We ran r2SCAN on a (101)-oriented Mo8W surface (space group I4/mmm, No. 139) (d_slab = 8.9 Å) and found that its surface energy is 3.47 J/m².